First-principles data

compound & symmetry & theory & remark & result \\
\hline
tetragonal Sc₂AgGa₂ & No. 127 & r2SCAN & - & density of states within about 0.2 eV of the Fermi level 0.606 states/eV per atom \\
monoclinic Ba₂PtAs₂ & No. 12 & vdW-DF3-opt1 & doubtful: it includes the strain energy of another functional's geometry & formation energy -1.0 eV per atom \\